DFT (PBE) gives NbVO5 (Cc) a formation energy per atom of -2.5 eV per atom.
DFT (PBE) gives Ba2CrVS6 (P-3m1) (on the lattice of Ba2TiVS6) a DOS within ~0.2 eV of E_F of 0.359 states/eV per atom, a spin polarization near E_F of 51.77 % and a maximum site-projected spin moment of 2.203 Bohr magnetons.
DFT (PBEsol) gives a 2D sheet of Br₃ClMg₂ a theoretical lowest direct band-gap energy E_dir of 3.461 eV.
DFT (PBEsol) gives a 2D sheet of FeMnP₂Se₆ a CBM depth below vacuum of 4.5 eV.